DFT results

crystal	system	method	remark	result
initially bare diamond(100), with symmetric dimers (2×1), after adsorbing 11.9 Cl per nm²	reaction Cl(g) → Cl(surface), 1.01 nm² cell	rev-vdW-DF2//r2SCAN+rVV10	r2SCAN+rVV10 missed its lab check on metals; r2SCAN+rVV10's magnetism here may be an artefact	integral reaction energy at this coverage, averaged from zero coverage -2.70 eV
molybdenum (211) surface, bare before adsorption, with 12.4 × 10¹⁴ Br atoms/cm² adsorbed	reaction 1/2 Br2(g) → Br(surface), cell area 0.97 nm²	r2SCAN+rVV10	this method missed its lab check; a rebuilt layer, which a real surface needn't reach; r2SCAN+rVV10's magnetism here may be an artefact	integral reaction energy at this coverage, averaged from zero coverage -2.12 eV; average ΔE of reaction over the coverage range from 8.3 per nm² to the present coverage -0.53 eV
initially bare tetragonal SrTiO3(001), TiO2-ended, after replacing 9.9 O per nm² by S	reaction O(surface) + H2S(g) → S(surface) + H2O(g), cell area 1.21 nm²	RPBE//r2SCAN+rVV10	not checked against measurements; a rebuilt layer, which a real surface needn't reach	integral reaction energy at this coverage, averaged from zero coverage 0.03 eV; average ΔE of reaction over the coverage range from 7.4 per nm² to the present coverage -0.08 eV
GaN(10-10), with one NH2 on each top Ga and one H on each top N, after replacing 1.0 NH2 per nm² by Cl	reaction NH2(surface) + HCl(g) → Cl(surface) + NH3(g), 0.99 nm² cell	RPBE//r2SCAN+rVV10	not checked against measurements	integral reaction energy at this coverage, averaged from zero coverage -1.08 eV